platinum dialuminide (No. 62) by DFT-r2SCAN → calculated bandgap 0.00 eV; vs experimental value: PtAl2 (Fm-3m): band gap = 0 eV (a metal, no gap)
TaTl₂CsTe₄ (No. 121) by r²SCAN+rVV10 → shear modulus 7 GPa, tensile modulus 19 GPa
Sb2Se3 (I-43d) by DFT-r2SCAN → formation energy -0.21 eV per atom; vs experimental value: Sb2Se3 (Pnma): formation enthalpy = -128.7 kJ/mol, or -0.26678 eV/atom (298.15 K)
Cu₃K₃As₂ (No. 166) by DFT-r2SCAN → optical dielectric constant calculated with r2SCAN 6.86
GaNaTe₂ (No. 140) by DFT-HSE06 → calculated bandgap 0.86 eV
thallium tricyanomethanide (No. 167) by r²SCAN+rVV10 → volume per atom 15.6 Å^3/atom
Pb₁₁Ba₅F₃₂ (No. 139) by PBE0 → volume per atom 18.2 Å^3/atom
ScYSi₂O₇ (No. 5) by DFT-r2SCAN → magnetization M 0.00 μ_B/atom
Mg₃Cu₂S₄ (No. 215) by DFT-HSE06 → calculated direct gap E_g^dir 2.43 eV
Ga₂LiBrCl₆ (No. 43) by r²SCAN+rVV10 → magnetization M 0.00 μ_B/atom
Fe₂YH₅ (No. 129) by DFT-r2SCAN → theoretical density 5.03 g cm⁻³, E_compound − E_competing phases 193 meV/atom, cohesive energy of the solid 3.33 eV per atom, electronic density of states at the Fermi level N(E_F) 0.16 per eV per atom
Fe₂Ca₃O₅Cl₂ (No. 139) by r²SCAN+U → volume per atom 14.4 Å^3/atom
CoFeO3 (Pna21) by DFT-r2SCAN → maximum on-site magnetic moment 3.64 μB, μ_0M_s 0.00 T, energy advantage of parallel spin alignment over the best alternative arrangement -291 meV per magnetic atom
Li8Sn (I4/mmm) by DFT-r2SCAN → formation energy -0.18 eV per atom
KDyC₂O₆ (No. 15) by PBE0 (remark: 4f levels left out) → calculated bandgap 6.97 eV
ordered LiMg₀.₅Zn₀.₅As (No. 115) by DFT-r2SCAN → volume per atom 18.4 Å^3/atom
Y₃Rb₃Te₂S₄ (No. 164) by DFT-HSE06 → calculated direct gap E_g^dir 2.15 eV
magnesium fluorosilicate (No. 149) by DD-r²SCANH → minimum direct energy gap less the fundamental gap with the dielectric-dependent hybrid DD-r²SCANH 0.02 eV
RbFe2(PO4)2 (I-4) by DFT-r2SCAN → formation energy -2.13 eV per atom
thallous oxide (No. 166) by r²SCAN+rVV10 → shear modulus 14 GPa, tensile modulus 37 GPa
TiZrSi (No. 139) by DFT-r2SCAN → maximum on-site magnetic moment 0.67 μB, μ_0M_s 0.00 T, magnitude of the spin polarization at the Fermi level 0.0 %, energy advantage of parallel spin alignment over the best alternative arrangement -10 meV per magnetic atom
Zn₄CsP₃ (No. 123), element: Cs by PBEsol, harmonic → PBEsol rms displacement of Cs along one axis at 298 K 0.141 Å
VAcNaO₄ (No. 129) by DFT-r2SCAN → theoretical density 6.47 g cm⁻³, E_compound − E_competing phases 43 meV/atom, cohesive energy of the solid 5.87 eV per atom
Bi₄Y₂Se₉ (No. 164) by r²SCAN+rVV10 → theoretical density 6.61 g cm⁻³, E_compound − E_competing phases 28 meV/atom, cohesive energy of the solid 3.87 eV per atom
PaBaO₃ (No. 221) by DFT-r2SCAN → magnetization M 0.00 μ_B/atom
InCdZr₅Lu (No. 123) by r²SCAN+rVV10 (remark: the magnetic order is undecided) → maximum on-site magnetic moment 0.10 μB, μ_0M_s 0.03 T, magnitude of the spin polarization at the Fermi level 7 %, energy advantage of parallel spin alignment over the best alternative arrangement 1 meV per magnetic atom
GaRuCoTi (No. 216) by DFT-r2SCAN → volume per atom 13.0 Å^3/atom
Al₂MnTc (No. 225) by DFT-r2SCAN → maximum on-site magnetic moment 3.35 μB, μ_0M_s 0.00 T, magnitude of the spin polarization at the Fermi level 0.0 %, energy advantage of parallel spin alignment over the best alternative arrangement -41 meV per magnetic atom
AlNi₄Mn₃ (No. 166) by DFT-r2SCAN → magnetization M 1.81 μ_B/atom
SrBeO₄H₄ (No. 9) by r²SCAN+rVV10 → formation energy -1.91 eV per atom
VAgF₆ (No. 148) by HSE06 under pressure (with r²SCAN's cells and pressures) → dE_g/d ln V of the lowest direct gap (HSE06) 0.94 eV
Mo₂FeCaO₈ (No. 13) by r²SCAN+U → formation energy -2.23 eV per atom